According to r2SCAN meta-GGA, ordered Ge₀.₇Si₀.₃ (space group R3m, no. 160) has a lowest zone-center optical phonon frequency (negative if imaginary) of 55.05 cm^-1.
At the PET-OMat-S+D3(BJ) (machine-learned potential) level, BeZnS₂ (space group Pmc2₁, no. 26) (remark: without LO-TO splitting) shows an ω_max(Γ) of 591 cm^-1.
According to r2SCAN meta-GGA, CdAlInS₄ (space group I4̄, no. 82) has a formation enthalpy of -0.90 eV per atom.
As measured, unstrained NiO (rhombohedral, R-3m) has an ordered moment of 2 μB (for Ni, neutron diffraction). At the WC+U level, NiO (space group R-3m) (-2.25% uniaxial strain along [11-20], other dimensions held) shows a maximum site-projected spin moment of 1.722 μ_B.
According to GW (G0W0@r2SCAN), Sr2CdH6 (space group Fm-3m) has a calculated band gap of 2.71 eV.
According to PET-MAD-S 1.6 (machine-learned potential), ZrPtIn₅ (space group P4/mmm, no. 123) has a bulk modulus K of 78 GPa.
According to HSE06 hybrid DFT, Zr₆IrPd (space group I4/mmm, no. 139) has a formation enthalpy of -0.46 eV per atom.
At the DFT (PBEsol) level, La₂ScGe₂ (space group Immm, no. 71) shows a V/N of 25.4 Å3/atom.
At the DFT (PBEsol) level, VRhGe (space group F-43m) shows a second-order elastic constant C44 of 77.97 GPa, a VRH Poisson's ratio of 0.351, a polycrystalline longitudinal sound velocity of 5.822 km s⁻¹, a vt (polycrystal) of 2.791 km s⁻¹ and a Debye temperature ΘD from the average sound velocity of 373.5 K.
At the DFT (PBEsol) level, MgMoS₄ (space group P2/c, no. 13) shows a formation enthalpy of -0.64 eV per atom.
According to DFT (PBEsol), RbInI2 (space group C2/c) has a formation enthalpy of -1.08 eV per atom.
According to r2SCAN meta-GGA, HgBeZn₂S₂Se₂ (space group P2, no. 3) has a calculated band gap of 1.54 eV.
At the HSE06 hybrid DFT level, Ag3AuSn2 (space group P-3m1) shows a calculated band gap of 0.00 eV.
At the r2SCAN meta-GGA level, Cs₂KCuF₆ double perovskite ((111) biaxial strain, ε = -2.4%) shows a V/N of 17.5 Å3/atom.
At the r2SCAN meta-GGA level, LaGaSi₂ (space group P3̄m1, no. 164) shows a V/N of 21.6 Å3/atom.
According to DFT (PBEsol), CdBe₃S₃Se (space group Pmm2, no. 25) has a V/N of 17.2 Å3/atom.
At the PET-MAD-S 1.6 (machine-learned potential) level, RbNaCa₂P₂ (space group P4mm, no. 99) shows a V/N of 30.6 Å3/atom.
At the DFT (PBEsol) level, LaInSe3 (space group P21/m) (remark: doubtful) shows a ⟨ε∞⟩ of 9.185 and a long-wavelength index of refraction (isotropic average) of 3.031.
At the rev-vdW-DF2 level, In₄Al₂NP₅ (space group Pm, no. 6) shows a calculated band gap of 0.00 eV.
At the HSEsol level, HfPt2Ga (space group P63/mmc) shows a near-Fermi-level density of states (DOS, window half-width ≈ 0.2 eV) of 0.287 states/eV per atom.
At the DD-r2SCANH level, sulfuryl chloride (space group Fdd2, no. 43) (at p = 6 GPa) shows a calculated smallest direct gap of 7.320 eV.
According to DFT (PBEsol), K3Na6As2P (space group Immm) has a bulk modulus K of 23 GPa.
At the r2SCAN meta-GGA level, Ru5Ga (space group Cmmm) shows a near-Fermi-level density of states (DOS, window half-width ≈ 0.2 eV) of 1.180 states/eV per atom, a GH of 99.74 GPa, a Young's modulus (Voigt–Reuss–Hill average) of 266.5 GPa, a VRH Poisson's ratio of 0.336, a polycrystalline longitudinal sound velocity of 5.904 km s⁻¹ and a vt (polycrystal) of 2.935 km s⁻¹.
At the r2SCAN-L level, Ti₆N (space group P3̄1m, no. 162) shows a calculated band gap of 0.00 eV.
At the DFT (PBEsol) level, CsRb₃H₄Se₄ (space group P1, no. 1) (-2% uniaxial deformation along [100]) shows a V/N of 28.8 Å3/atom.
According to DFT-LDA, HfPtAu₂ (space group P4/mmm, no. 123) has a calculated band gap of 0.00 eV.
According to GW (G0W0@r2SCAN), Cd2SnO4 (space group Pbam) (+2.4% biaxial strain in the (100) plane, other dimensions held) has a calculated smallest direct gap of 1.443 eV.
At the optB88-vdW level, Sn₂ZrSe₆ (space group R3̄, no. 148) ((0001) biaxial strain, ε = -1.2%) shows a calculated smallest direct gap of 0.454 eV.
At the DFT-LDA level, GeInSbSe (space group P3m1) shows a second-order elastic constant C44 of 21.28 GPa and a VRH Poisson's ratio of 0.262.
At the HSE06 hybrid DFT level, KSrRhF₆ (space group P312, no. 149) shows a V/N of 16.8 Å3/atom.
According to OFR2, Sr₂CuGe (space group R3m, no. 160) has a V/N of 31.7 Å3/atom.
At the r2SCAN meta-GGA level, TlGeP (space group P3m1, no. 156) shows a near-Fermi-level density of states (DOS, window half-width ≈ 0.2 eV) of 0.027 states/eV per atom.